r2SCAN-D4//ωB97X-D3(BJ) predicts that the gas-phase electron-impact dissociative ionization TaCl3(NH2) + e⁻ → NH2⁺ + TaCl3 + 2e⁻ (remark: not checked against measurements; a ground state's spin is unsure) has a thermochemical reaction threshold ΔE(0 K) of 15.06 eV.